Formula & Space group & Case & Method & Remark & Result \\
\hline
HfO2 & Pca21 & Y on Hf's site, net spin 1 μB at charge 0 and 0 μB at charge -1 & DD-r2SCAN & the same atoms are lower as another defect; such values missed their lab check & vertical emission energy if radiative (electron capture at charge 0) 4.52 eV; vertical photoionization energy (hole release from charge 0) 2.36 eV \\
otherwise H-terminated Si(110) & - & band of the twist of SiH2 bonded to Cl and Ge (one mode per cell) at the reacting site after the step SiH2Cl2(g) → SiH2Cl* + Cl* (at two bonded surface atoms (bare Ge and bare Ge)), slab model with a cell area of 1.3 nm² & PBEsol & not checked against measurements; the product may have lower forms; rough, from few k-points & infrared intensity (per cell, summed over both in-plane directions) 16 km/mol \\